Simulation summary

Q: What does HSE06 on r2SCAN geometries give for a Zn atom (neighbours O at 1.97, 1.99, 2.17 and 2.24 Å; H at 1.68 Å; nearest metal Zn at 2.83 Å; 1.68 Å from the defect) at interstitial H (charge -1; as H on metal; nearest metals Zn at 1.7 Å, In at 1.8 Å, Zn at 2.7 Å, Zn at 2.8 Å and Zn at 2.8 Å) in amorphous In-Zn oxide (In:Zn = 1:1) (remark: such values missed their lab check; a learned potential made the glass; usually not the lowest form at this charge)?
A: The ⁶⁷Zn quadrupolar coupling constant C_Q is -21.8 MHz and the quadrupolar asymmetry parameter η_Q is 0.72.

Task: estimate the r2SCAN+rVV10 result for initially bare NiAl(110), after adsorbing 17.3 S per nm² (0.92 nm² cell) (remark: a rebuilt layer, which a real surface needn't reach; from a provisional projection; r2SCAN+rVV10's magnetism here may be an artefact).
Answer: average ICOHP of the intact Al–Ni back bonds before surface modification (lifted surface Al bonded to 4 added S) -1.63 eV and mean ICOHP after surface treatment for the intact aluminum–nickel back bonds of a lifted surface Al attached to 4 added S -0.95 eV